Li4Rh2HgSi in R3m by PET-OMAD-S (machine-learned potential) => bulk modulus B0 89 GPa